Within r2SCAN+rVV10//rev-vdW-DF2, the reaction H2O* → OH* + H* on Mo(110) precovered with 8.0 O per nm² (1.12 nm² cell) (remark: the same calculation in rev-vdW-DF2 missed its lab check on clean surfaces' barriers; the barrier may be too high, as the path starts above the reactants' lowest state; any barrier to entering the layer is left out) is found to have a transition-state energy referenced to the vapour-phase reactant of -0.13 eV. Within RPBE//rev-vdW-DF2, the reaction Ru(EtCp)2* → Ru(EtCp)* + (EtCp)* on Ru(0001) precovered with 3.8 NH per nm² (slab cell with a surface area of 1.59 nm²) (remark: a lower path, on which other bonds change too, may exist; the path may rise further; only an estimate, as no saddle converged) is found to have a transition-state energy referenced to the vapour-phase reactant of 3.38 eV.